First-principles data

crystal; system; functional; remark; defect-induced shift of the same atom's O K-edge onset [eV]; O K-edge absorption centroid shift relative to the same atom without the defect [eV]
amorphous InGaZnO_x (In/Ga/Zn molar ratio 2/1/2); "O atom (neighbours In at 2.09 Å (which has 4 O), In at 2.12 Å (5 O), Zn at 2.17 Å (4 O), In at 2.18 Å (5 O); 2.32 Å from the defect) at an O vacancy (charge +2; the missing O was bonded to 2 In, 1 Ga and 1 Zn; nearest metals Ga at 2.1 Å, Zn at 2.4 Å, In at 2.4 Å, In at 2.7 Å and Ga at 3.0 Å)"; r2SCAN with a full core hole; "such values missed their lab check; a learned potential made the glass; includes a lasting rearrangement of the glass"; 0.29; -0.29